Computed values

Formula, Symmetry, Case, experiment, Theory, Ionization energy [eV]
CaBe2As2, P-3m1, "(11-20)-oriented surface, 7.7 Å thin film", -, WC, 4.12
stishovite (silica), -, "(001)-oriented surface, 12.1 Å thin film", SiO2 (amorphous): ionisation energy = 9.4 eV, r2SCAN+rVV10, 6.97
Ga3P2As, P3m1, "(11-20) surface, 7.7 Å film", -, DFT (LDA), 5.37
ordered SrZr0.5Ti0.5O3, I4/m, "(100)-oriented surface, 11.1 Å thin film", -, r2SCAN+D3(BJ)-ATM, 6.38
calcium chloride, Fm-3m, "(111)-oriented surface, 7.6 Å thin film", -, DFT-r2SCAN, 7.71
CsCl-type thallium iodide, Pm-3m, "(110)-oriented surface, 5.9 Å thin film", TlI (Cmcm): ionisation energy = 5.6 eV (p-type), DFT-r2SCAN, 5.77
CuPt-ordered Ga0.5Al0.5As, -, "(11-20)-oriented surface, 6.1 Å thin film", -, DFT (LDA), 5.41
boron phosphide, P6_3/mmc, "2D sheet, 3-layer", -, DFT (LDA), 5.34
CaF2, Pnma, "(010) surface, 8.9 Å film", "CaF2 (Fm-3m): ionisation energy = 11.96 eV (printed as work function, Fermi energy plus half the gap)", DFT-r2SCAN, 7.96
ordered Ga0.6Al0.4P0.8As0.2, Cm, "(010)-oriented surface, 7.8 Å thin film", -, DFT-r2SCAN, 5.72
In3As2Sb, P3m1, "(11-20)-oriented surface, 6.6 Å thin film", -, DFT-PBEsol, 4.82
Bi2Se3, Pnma, "(100) surface, 11.6 Å film", -, PBEsol+D3, 5.28